{"compound": "CoMnP2", "space_group": "Pmn2_1, no. 31", "system": "(0 1 0) surface, slab thickness = 10.2 Å", "method": "DFT (PBEsol)", "remark": "doubtful", "mean distance to the nearest neighbour [Å]": 2.211, "distance between the film's outermost nuclei [Å]": 9.361, "shortest distance between two atoms [Å]": 2.188}
{"compound": "strontiofluorite (SrF2)", "system": "(1 1 1) surface, slab thickness = 9.9 Å", "method": "r2SCAN meta-GGA", "mean distance to the nearest neighbour [Å]": 2.496, "distance between the film's outermost nuclei [Å]": 8.309, "shortest distance between two atoms [Å]": 2.492}
{"compound": "iridarsenite (IrAs2)", "space_group": "P21/c", "system": "(010) surface, 12.2 Å film", "method": "r2SCAN meta-GGA", "mean distance to the nearest neighbour [Å]": 2.409, "distance between the film's outermost nuclei [Å]": 10.90, "shortest distance between two atoms [Å]": 2.306}
{"compound": "CdHgSTe", "space_group": "P3m1", "system": "(11-20) surface, 4.4 Å film", "method": "DFT (PBEsol)", "mean distance to the nearest neighbour [Å]": 2.525, "distance between the film's outermost nuclei [Å]": 3.095, "shortest distance between two atoms [Å]": 2.440}